First-principles data

When Pd2Cu2Sn [#12] is calculated with hybrid DFT (HSE06), the DOS within ~0.2 eV of EF is 0.290 states/eV per atom.